Simulation summary

With PBEsol, we obtain for a (100)-oriented surface of Zr<sub>2</sub>Ni<sub>2</sub>Ag (P4/mbm) (10.5 Å slab) (remark: doubtful: the average over energy may be far from the value at the Fermi level itself, and can even change the other way) a mean density of states in a window of roughly ±0.2 eV centred on E<sub>F</sub> of 0.741 states/eV per atom.
With PBEsol, we obtain for a (100)-oriented surface of TaAsTe (Immm) (3.6 Å slab) an E<sub>surf</sub> of 1.05 J/m^2.
With r²SCAN, we obtain for a (10-10)-oriented surface of IrCo<sub>4</sub>Pt (P-3m1) (6.8 Å slab) a work function of 4.86 eV.
With PBEsol, we obtain for Nb<sub>2</sub>Co<sub>2</sub>GaSb (I-42d) a second-order elastic constant C<sub>13</sub> of 110.0 GPa, a second-order elastic constant C<sub>33</sub> of 318.3 GPa, a second-order elastic constant C<sub>44</sub> of 84.17 GPa, a VRH Poisson's ratio of 0.281, a longitudinal sound speed in the polycrystalline material of 5.971 km s⁻¹ and a transverse elastic wave velocity in the polycrystal of 3.295 km s⁻¹.
With r²SCAN, we obtain for a (110)-oriented surface of MgSc<sub>2</sub>Hf (P4/mmm) (4.5 Å slab) a mean density of states in a window of roughly ±0.2 eV centred on E<sub>F</sub> of 1.165 states/eV per atom.
Calculations on a Zn atom occupying a Mn lattice site (Zn<sub>Mn</sub>) (site 3 of 3) in Mn<sub>7</sub>Fe<sub>9</sub> (Pm-3m) (1/14 substitution) with r²SCAN (remark: doubtful) yield a M<sub>tot</sub> per cell of 62.86 Bohr magnetons.
Calculations on ScZrP<sub>2</sub> (P4/mmm) with HSE06 yield a mean density of states in a window of roughly ±0.4 eV centred on E<sub>F</sub> of 0.262 states/eV per atom.
With HSE06, we obtain for a neutral O vacancy (site 2 of 2) in NiBi2O6 (Pnnm) (36-atom cell, from the pure elements) (remark: doubtful: it includes the strain energy of another functional's geometry) a formation energy E<sub>f</sub> of -1.49 eV.
With PBEsol+DMFT, we obtain for MnCoGe (Pnma) a largest paramagnetic-state d-shell local moment at long times of 3.254 Bohr magnetons and a largest equal-time local magnetic moment of any d shell of 3.465 Bohr magnetons.
With HISS, we obtain for a (100)-oriented surface of GeSi<sub>2</sub> (P2<sub>1</sub>/m) (H-passivated thin film, t = 11.0 Å) an E<sub>vac</sub> − E<sub>VBM</sub> of 5.49 eV.
With PET-OMat-S (machine-learned potential), we obtain for a neutral Fe monovacancy (v<sub>Fe</sub>) in Ta<sub>6</sub>VFe (I4/mmm) (32-site supercell, all Δμ = 0 relative to the elemental phases) a formation energy E<sub>f</sub> of 2.97 eV.
With HSE06+D3, we obtain for ZrTiSe<sub>6</sub> (P-1) a ΔE<sub>mix</sub> vs. P21/m ZrSe<sub>3</sub> and P21/m TiSe<sub>3</sub> of 9.842 meV per atom.
With HSE12, we obtain for a (110)-oriented surface of Ba<sub>4</sub>SbBr<sub>5</sub> (C2/m) (14.2 Å slab) a calculated direct band gap of 2.306 eV.
Calculations on a (10-10)-oriented surface of TiTaC<sub>2</sub> (P-3m1) (6.3 Å slab) with HSE06 (remark: doubtful: it includes the strain energy of another functional's geometry) yield an E<sub>surf</sub> of 4.03 J/m^2.
Calculations on a film with its surfaces parallel to the (100) planes of FePtNi (thickness ≈ 8 Å, indices referred to the ordered cell, Pd substituted for the outermost Fe) with HSE06 yield a net spin moment of 1.04 μ_B/atom.
Calculations on a sheet of Sn2PtS6 (C2/m) (1 layer) with r2SCAN+rVV10 yield an E<sub>vac</sub> − E<sub>VBM</sub> of 6.63 eV.